Simulation summary

With r2SCAN, we obtain for Mg1 P2 in Pna2_1 an electron effective mass of 0.50 electron masses.